First-principles data

When the elementary step CH$_3$C* + O* → CH$_2$C* + OH* on Ru(0001) is calculated with RPBE//rev-vdW-DF2 (remark: not checked against measurements), the energy change of the surface reaction, each species adsorbed on its own is 0.75 eV.

When a (111) slab in vacuum with 2 cation layers cleaved from bulk cubic HfO$_2$ (space group P$\bar{4}$3m) (adsorbate-free) is calculated with r2SCAN+rVV10 (remark: not checked against measurements; the film left that phase as it relaxed, and what it became depends on the search), the cation layer 1 effective coordination number (layers numbered from the surface, mean of top and bottom) is 6.8.

When Zr on Si's site in α-quartz SiO2 [P3221] (net spin 0 μB at charge 0 and 1 μB at charge -1) is calculated with DFT (r2SCAN) (remark: the same atoms are lower as another defect; from an extrapolated curve; such values missed their lab check), the lattice relaxation energy in charge state -1, starting from the relaxed structure of charge state 0 is 1.58 eV and the Huang–Rhys factor on the q = -1 potential energy surface, starting from the q = 0 structure is 51.

We ran PBE0-D3(BJ) on gaseous RuF3 and found that its energy of the doublet relative to the quartet is 48.3 kJ/mol.

When an O atom (bonded to 1 In and 3 Zn; 2.56 Å from the defect) at an O vacancy holding two H (charge 0; as two H on metals; the missing O was bonded to 3 In; nearest metals In at 1.9 Å, In at 2.2 Å, In at 2.3 Å, Zn at 2.9 Å and Zn at 3.2 Å) in amorphous multicomponent oxide with In, Ga and Zn cations in a mole ratio of 4:2:3 is calculated with LAK on r2SCAN geometries (remark: such values missed their lab check; a learned potential made the glass), the ¹⁷O quadrupolar coupling constant C_Q is -2.21 MHz.

When Ni in place of one W atom 2.2 Å below the W(110) surface is calculated with BEEF-vdW on rescaled rev-vdW-DF2 geometries (remark: the same calculation in rev-vdW-DF2 missed its lab check on pure metals), the substitution energy relative to bulk W and ferromagnetic bulk Ni is 0.96 eV and the energy of segregation from the corresponding site 4.4 Å deep to this site (negative if favorable) is -0.13 eV.

When a F$_{\mathrm{O}}$-Si$_{\mathrm{Zr}}$ pair in monoclinic zirconia (charge +1, on the O site with 3 Zr at 2.05 to 2.16 Å, atom: Si with 5 O at 1.71 to 1.83 Å, part of the defect) is calculated with r2SCAN ΔSCF (remark: such values missed their lab check; the frozen core may make Si's shifts 10 to 20% too large), the Si 2p core-level binding energy shift relative to substitutional Si on the Zr site in charge state 0 is 0.41 eV, the initial-state component of the Si 2p XPS chemical shift, referenced to silicon substituting for zirconium in the 0 charge state is 0.58 eV and the final-state screening term in ΔE$_B$(Si 2p) relative to Si_Zr(q = 0) is -0.17 eV.

We ran ωB97M-V/SMD//B3LYP-D4 on aqueous-phase In–O bond scission by HF + H$_3$O⁺ in the In$_2$O$_3$ model cluster InF$_2$(H$_2$O)-OIn(OH)$_2$(H$_2$O) (3 additional explicit water molecules, 1 M preassociated etchant, incoming ligand binds to the metal first) (remark: this method missed its lab check; the change with temperature is unreliable; rough, as its top isn't a saddle; the metal has fewer neighbors than in many solids, so may react far more easily than its film; the metal may hold too few waters; ωB97M-V's barriers on metals are below measured ones; forms with a further bridge, which can be much lower, were left out) and found that its ΔG‡(80 °C, largest rise from reactants or any earlier minimum) is 68.1 kJ/mol and its log10 of the per-bond transition state theory rate in s⁻¹ at 80 °C with 1 M preformed etchant complex is 2.8.

When an O atom (of a hydroxyl; neighbours In at 2.16 Å (which has 6 O), In at 2.16 Å (6 O), Zn at 2.39 Å (5 O); H at 0.985 Å; 0.98 Å from the defect) at interstitial H (charge +1; as a hydroxyl; nearest metals Zn at 2.2 Å, In at 2.5 Å, In at 2.6 Å, In at 2.7 Å and In at 2.9 Å) in amorphous multicomponent oxide with In, Ga and Zn cations in a mole ratio of 10:1:1 is calculated with LAK ΔSCF on r2SCAN geometries (remark: a learned potential made the glass; without the cell's charged background, about 0.2 eV higher per unit of positive charge), the ΔE$_B$(O 1s) with respect to the pristine-film O average is 1.12 eV.

We ran transition-state theory on r2SCAN+rVV10 on the etch step (*Si)3Si(OH) + H2O(g) → (*Si)2Si(OH)2 + *SiH (H2O breaking the Si-Si back bond) on Si(111), with one H on each top Si atom (1.15 nm² cell) (remark: this method missed its lab check on barriers) and found that its log₁₀ of the barrier-crossing rate (s⁻¹ per free site) from the gas phase at 25 °C and 1 Torr is -22.4, its log₁₀ of the barrier-crossing rate (s⁻¹ per free site) from the gas phase at 250 °C and 1 Torr is -12.0, its log₁₀ of the barrier-crossing rate (s⁻¹ per free site) from the gas phase at 600 °C and 1 Torr is -6.3, its log₁₀ of the surface reaction rate constant k (s⁻¹) from the adsorbed state at 25 °C is -19.2, its log₁₀ of the surface reaction rate constant k (s⁻¹) from the adsorbed state at 250 °C is -6.0 and its log₁₀ of the surface reaction rate constant k (s⁻¹) from the adsorbed state at 600 °C is 1.1.

When CH$_2$CCHC* → CHCCHC* + H* on Al/Ir-terminated IrAl(110) is calculated with harmonic transition-state theory on r2SCAN+rVV10//rev-vdW-DF2 (remark: the same calculation in rev-vdW-DF2 missed its lab check on barriers), the log10 k$_{fwd}$ (s⁻¹) at 200 °C is 7.9, the log10 k$_{fwd}$ (s⁻¹) at 300 °C is 9.0, the log10 k$_{fwd}$ (s⁻¹) at 400 °C is 9.7 and the log10 of the reverse rate constant in s⁻¹ at 300 °C, per site at unit coverages is 3.9.

When flake-C10 adsorbed on Rh(111) (flake-C10: two fused rings of six bare carbon atoms) is calculated with rev-vdW-DF2 (remark: this method missed its lab check), the formation energy with CH$_4$(g) and H$_2$(g) as reference states is 17.31 eV.

When B-doped 4H-SiC (P6₃mc, 1.0×10²¹ cm⁻³, 2.08% of Si sites substituted) (neutral dopant in a periodic supercell, hexagonal site with 4 C neighbors, undoped r2SCAN lattice parameters, 3m site symmetry, without SOC) is calculated with LAK on r2SCAN geometries (remark: not checked against measurements; another form is close in energy, and other methods may prefer it), the ΔE of the lowest split CBM level (doped minus undoped) is 0.073 eV, the spectral weight of the lowest CBM-derived level is 92 %, the E(2nd-lowest split CBM level, doped) − E$_{CBM}$(undoped) is 0.249 eV and the spectral weight carried by the second-lowest level arising from the conduction-band-edge splitting is 8 %.

When one Au atom adsorbed on 2% biaxially tensile-strained free-standing pristine monolayer 1H-MoS$_2$ is calculated with HSE06+rVV10 on r2SCAN+rVV10 geometries (remark: not checked against measurements), the out-of-plane migration barrier through the layer from the landing site is 3.91 eV.

We ran RPBE//rev-vdW-DF2 on CH2CHCCH adsorbed on Mo/N-terminated β-Mo2N(001) (remark: the same calculation in rev-vdW-DF2 missed its lab check on binding energies; the program warned about an electronic state) and found that its harmonic free energy of adsorption at 10 Pa and 200 °C is -0.78 eV, its harmonic free energy of adsorption at 10 Pa and 300 °C is -0.48 eV and its harmonic free energy of adsorption at 10 Pa and 400 °C is -0.18 eV.

We ran HSE06 on r2SCAN+rVV10 geometries on wurtzite GaN with 4.17% Mg and 4.17% Si on the cation sublattice (zero stress, single Ga$_{44}$Mg$_2$Si$_2$N$_{48}$ SQS, lowest-energy unconstrained switching path found, 48 f.u. reversed) and found that its calculated bandgap energy (at the transition state) is 3.03 eV.